## YTlSe2 in P63/mmc
DFT-PBEsol results
wavenumber of the lowest-lying optical phonon at the Brillouin zone centre (negative if imaginary): 35.85 1/cm
average ε∞: 8.617
zero-frequency electronic refractive index (directional average): 2.935
linear birefringence (e-ray index minus o-ray index): 0.161

## CoPt4Ni in P4/mmm, +2.25% uniaxial strain along [100]
HISS results
mean atomic volume: 14.4 Å³ per atom